Calculated properties

[DD-RSH-CAM] ZnSe (zinc(II) selenide), Bi dopant on a Zn site (remark: spin-orbit coupling matters here, and is left out; a lower state may be missing): donor level (0/+) above Ev = 2.35 eV, donor ionization energy (0/+) = 0.73 eV, acceptor ionization energy (-/0) = 2.90 eV, acceptor level (-/0) below Ec = 0.18 eV
[r²SCAN] ZnTe (zinc telluride), Sb dopant on a Zn site, in its lowest form at each charge (remark: not checked against measurements): donor level (0/+) above Ev = 1.10 eV, pressure coefficient of the (+1/0) charge transition level with respect to the valence band edge = -34 meV/GPa, d[EC − ε(+1/0)]/dP = 135 meV/GPa
[DD-r2SCAN] AlN (aluminium nitride), Mo dopant on an Al site, net spin 0 μB at charge +3 and 1 μB at charge +2: triple donor level (2+/3+) above Ev = 1.35 eV, triple donor level (2+/3+) below Ec = 5.30 eV
[HSE] hexagonal lanthanum(III) oxide (space group #164), pair made of a Ge dopant on a La site and a N dopant on an O site, in its lowest form at each charge (remark: not checked against measurements): triple donor level (2+/3+) above Ev = 1.75 eV